DFT results

Calculations on imidazole adsorbed on non-crystalline Al2O3 with 7.2 surface OH groups per square nanometer (cell footprint 1.11 nm², gas pressure set to 10 Pa) with transition-state theory on ωB97M-V//r2SCAN+rVV10 (remark: not checked against measurements; one patch of a glass that a learned potential made; the slab has a lower form) yield a log10 θeq of the intact molecule at 250 °C, neglecting reactions of 0.0.

With transition-state theory on r2SCAN+rVV10, we obtain for MoCl5 adsorbed on a full inhibitor layer of butanoic acid (bound by nPrCOOH + OH* → C4H7O2* + H2O; 3.4 per nm²) on non-crystalline SiO2 with 4.1 surface OH groups per square nanometer (cell footprint 1.45 nm², gas pressure set to 10 Pa) (remark: not checked against measurements; one patch of a glass that a learned potential made; the slab has a lower form; with estimated vibrations) a log10 θeq of the intact molecule at 400 °C, neglecting reactions of -4.4.

Calculations on tetrakis(dimethylamido)hafnium adsorbed on a full inhibitor layer of butylphosphonic acid (bound by BuPO3H2 → PC4H10O3* + ½ H2; 5.7 per nm²) on bare Ru(0001) (1.57 nm² cell, gas at 10 Pa) with transition-state theory on r2SCAN+rVV10 (remark: not checked against measurements; the reference layer relaxed to a lower form; with estimated vibrations) yield a log10 θeq of the intact molecule at 250 °C, neglecting reactions of -8.6.

Calculations on tetrakis(dimethylamido)hafnium adsorbed on a full inhibitor layer of pivalic acid (bound by tBuCOOH + NH2* → C5H9O2* + NH3; 3.4 per nm²) on a-Si3N4 slab terminated by NH2 (4.3 nm⁻²) and NH (4.3 nm⁻²) (cell footprint 1.16 nm², gas pressure set to 10 Pa) with transition-state theory on optB88-vdW//r2SCAN+rVV10 (remark: not checked against measurements; one patch of a glass that a learned potential made; the slab has a lower form; with estimated vibrations) yield a log10 θeq of the intact molecule at 250 °C, neglecting reactions of -7.6.

With transition-state theory on rev-vdW-DF2//r2SCAN+rVV10, we obtain for tricarbonyl(trimethylenemethane)ruthenium adsorbed on a full inhibitor layer of pivalic acid (bound by tBuCOOH → C5H9O2* + ½ H2; 3.4 per nm²), less one molecule per cell, on bare Cu(111) surface (cell footprint 1.48 nm², gas pressure set to 10 Pa) (remark: not checked against measurements; the inhibitors move aside, over an unknown barrier; with estimated vibrations) a log10 θeq of the intact molecule at 250 °C, neglecting reactions of -9.9.

With transition-state theory on rev-vdW-DF2//r2SCAN+rVV10, we obtain for bis(ethylcyclopentadienyl)ruthenium adsorbed on a full inhibitor layer of 3-hexyne (bound by hexyne → C6H9* + ½ H2; 3.4 per nm²), less one molecule per cell, on bare W(110) surface (cell footprint 1.48 nm², gas pressure set to 10 Pa) (remark: not checked against measurements; with estimated vibrations) a log10 θeq of the intact molecule at 250 °C, neglecting reactions of -7.8.

With transition-state theory on r2SCAN+rVV10, we obtain for RuO4 adsorbed on a full inhibitor layer of butanethiol (bound by BuSH → C4H9S* + ½ H2; 5.6 per nm²), less one molecule per cell, on clean TiN(100) (cell footprint 1.78 nm², gas pressure set to 10 Pa) (remark: not checked against measurements; its electronic state is in doubt; the adsorbed precursor is ionized, so this holds only at about one per cell; the reference layer relaxed to a lower form; with estimated vibrations) a log10 θeq of the intact molecule at 250 °C, neglecting reactions of -3.9.

Calculations on MoCl5 adsorbed on a full inhibitor layer of bis(dimethylamino)dimethylsilane (bound by SiMe2(NMe2)2 → SiC6H17N2* + ½ H2; 2.0 per nm²), less one molecule per cell, on bare Mo(110) surface (cell footprint 1.54 nm², gas pressure set to 10 Pa) with transition-state theory on optB88-vdW//r2SCAN+rVV10 (remark: not checked against measurements; its electronic state is in doubt; the inhibitors move aside, over an unknown barrier; with estimated vibrations) yield a log10 θeq of the intact molecule at 400 °C, neglecting reactions of 0.0.

Calculations on H2 adsorbed on amorphous HfO2 with 6.7 OH per nm², carrying the product of O-H* + Ru(EtCp)2 → O-Ru(EtCp)* + EtCpH (1.19 nm² cell, gas at 10 Pa) with transition-state theory on ωB97M-V//r2SCAN+rVV10 (remark: not checked against measurements; one patch of a glass that a learned potential made; the adsorbed molecule has a nearly broken bond; the reference surface relaxed to a lower form) yield a log10 θeq of the intact molecule at 250 °C, neglecting reactions of -8.7.

Calculations on MoO2Cl2 adsorbed on a full inhibitor layer of acetylacetone (enol) (bound by Hacac + OH* → C5H7O2* + H2O; 2.0 per nm²), less one molecule per cell, on non-crystalline TiO2 with 4.1 surface OH groups per square nanometer (cell footprint 1.46 nm², gas pressure set to 10 Pa) with transition-state theory on HSE06-D3(BJ)//r2SCAN+rVV10 (remark: not checked against measurements; a better pose may have been missed; one patch of a glass that a learned potential made; with estimated vibrations) yield a log10 θeq of the intact molecule at 400 °C, neglecting reactions of -4.0.

With transition-state theory on rev-vdW-DF2//r2SCAN+rVV10, we obtain for HfCl4 adsorbed on a full inhibitor layer of bis(dimethylamino)dimethylsilane (bound by SiMe2(NMe2)2 + H* → SiC4H12N* + C2H7N; 2.3 per nm²) on hydroxylated (-111) surface of monoclinic ZrO2, with 4.5 bridging OH groups per nm² (cell footprint 1.33 nm², gas pressure set to 10 Pa) (remark: not checked against measurements; the reference layer relaxed to a lower form; with estimated vibrations) a log10 θeq of the intact molecule at 250 °C, neglecting reactions of -10.5.

Calculations on butylphosphonic acid adsorbed on non-crystalline Ta2O5 with 4.7 surface OH groups per square nanometer (cell footprint 1.27 nm², gas pressure set to 10 Pa) with transition-state theory on HSE06-D3(BJ)//r2SCAN+rVV10 (remark: not checked against measurements; one patch of a glass that a learned potential made; the slab has a lower form) yield a log10 θeq of the intact molecule at 250 °C, neglecting reactions of 0.0.